{"compound": "bare Ru(0001)", "system": "reaction Hf(OtBu)4 → Hf(OtBu)3* + OtBu* (Hf(OtBu)4 = tetrakis(tert-butoxo)hafnium) at a full inhibitor layer of ethanol (bound by EtOH → C2H5O* + ½ H2; 5.7 per nm²), less one molecule per cell,, 1.57 nm² cell, gas at 10 Pa", "method": "transition-state theory on optB88-vdW//r2SCAN+rVV10", "remark": "not checked against measurements; from a constrained structure, not a true saddle; the inhibitors move aside, over an unknown barrier; with estimated vibrations", "log10 of the first-order rate constant for reaction of the adsorbed species, in s⁻¹, at 250 °C": -20.7}